Compound, Symmetry, Case, Functional, Result, experiment
(001) Ge3N4 surface, "Cm, No. 8", -, r2SCAN, surface energy 0.58 J/m², -
LaIrCl, "P-3m1, No. 164", -, r2SCAN+rVV10, density 7.58 g/cm³; energy above competing phases 52 meV/atom; cohesive energy 6.05 eV/atom; states at Fermi level 0.23 per eV per atom, -
GaZr3N5, "Cmcm, No. 63", -, r2SCAN, calculated least direct gap 0.60 eV, -
Fe4CoPd6Pt7, Pmm2, -, r2SCAN, self-consistent anisotropy field in r2SCAN 17.0 T; self-consistent magnetic hardness κ in r2SCAN 3.08; self-consistent bound on the energy product in r2SCAN 159 kJ/m³; magnetisation μ0M in r2SCAN 0.89 T, -
Hg3BeS4, Pmn21, -, "PET-MAD, harmonic, on a structure that the potential relaxed and DFT didn't", "lowest optical phonon at Γ (negative if imaginary) by a learned potential 21 cm⁻¹; highest phonon at Γ without the LO shift by a learned potential 527 cm⁻¹; lowest phonon among the waves that double the cell (negative if imaginary) by a learned potential 16 cm⁻¹; most imaginary phonon (negative, or 0 if there is none) by a learned potential 0 cm⁻¹; top of the phonon spectrum by a learned potential 544 cm⁻¹; mean phonon frequency by a learned potential 204 cm⁻¹", -
ScTi3O6, I213, -, r2SCAN+U, volume 11.2 Å³ per atom, -
NaSrAuHgAs2, "Pmma, No. 51", start: HSE06, G0W0 from HSE06 with spin-orbit coupling, margin of the class by G0W0 0.50 eV; inversion energy by G0W0 (negative if inverted) -0.50 eV; lasting inversion energy by G0W0 -0.50 eV, -
YInTiO5, "Pbam, No. 55", -, r2SCAN, calculated band gap 3.54 eV, -
Ba2BiGaO6, "Fm-3m, No. 225", -, r2SCAN, density 7.75 g/cm³; energy above competing phases 5 meV/atom; cohesive energy 4.79 eV/atom, -
CuGe2O5, Pmma, -, r2SCAN, formation energy -1.49 eV per atom, -
rutile TiO2, -, -, r2SCAN, shear modulus 121 GPa; Young's modulus 309 GPa, "shear modulus 112.4 GPa (rutile, ultrasonic), Young's modulus 283 GPa (rutile, ceramic)"
Mo2PdCu, "Pmma, No. 51", -, r2SCAN, density 10.36 g/cm³; energy above competing phases 54 meV/atom; cohesive energy 4.82 eV/atom; states at Fermi level 0.49 per eV per atom, -
ZnSn2SiO5, P212121, -, r2SCAN+rVV10, magnetic moment 0.00 μB per atom, -
In2Ti2O7, C2/m, -, r2SCAN, volume 13.7 Å³ per atom, -
CaRu2O5, "Pbam, No. 55", -, r2SCAN, calculated band gap 0.17 eV, -
Hf4NbC4, I4/m, -, "r2SCAN+DMFT at 600 K with a fixed double counting, paramagnetic", "paramagnet's gap by DMFT 0.0 eV; mass enhancement by DMFT 1.10; electronic heat capacity coefficient γ by DMFT, per formula unit 10.9 mJ/(mol K²); largest instantaneous local moment along one axis by DMFT 1.69 μB; paramagnet's largest lasting local moment along one axis by DMFT 0.10 μB", -